Calculated properties

Mg₄InAl₃Cr₄S₁₆ [P2/m, monoclinic] by HSE06 => net magnetic moment 0.00 μB per atom
Ba₃AlSb₃ [Cmce, orthorhombic] by r2SCAN+rVV10 => binding energy of a hydrogen-like donor 29.4 meV, orbital radius of a hydrogen-like donor 14.0 Å, static permittivity that screens a point charge 17.6
DyCuW₂O₈ [P2/c, monoclinic] by r²SCAN => density 8.23 g/cm³, energy above competing phases 14 meV/atom
Ba₂PrGaS₅ [Ima2, orthorhombic] by r²SCAN => density 4.64 g/cm³, energy above competing phases 14 meV/atom
FePd₈ [I4/mmm, tetragonal] by r²SCAN => volume 14.7 Å³ per atom
BaAu₂Bi₂ [P2₁/m, monoclinic] by r2SCAN+rVV10 => net magnetic moment 0.00 μB per atom
Nb13W3 [Amm2] by r²SCAN => density 10.41 g/cm³, energy above competing phases 11 meV/atom, cohesive energy 6.73 eV/atom, states at Fermi level 1.18 per eV per atom
CaB₂O₄(I) by r²SCAN => electronic permittivity by r2SCAN 2.73
CePdAs [P6₃/mmc, hexagonal], (10-12)-oriented surface by r²SCAN (remark: on (10−12), C next to Pd, O to Ce) => energy of CO2's fragments side by side in r2SCAN -1.96 eV
Tc₂Fe₃Al₄ [P-3m1, trigonal], (10-13)-oriented surface by r²SCAN => surface energy 1.97 J/m²
VO₂(M) by r2SCAN+U+rVV10 (remark: the magnetic order is undecided) => largest atomic moment 0.82 μB, magnetisation 0.40 T, lead of parallel spins over the best other order 0.3 meV per magnetic atom
NaInS₂ [R-3m, rhombohedral] by HSE06 => formation energy -1.00 eV per atom